## ordered Ga0.5Al0.5N (P3m1, trigonal)
SevenNet-0 (machine-learned potential) results
formation energy: -0.99 eV per atom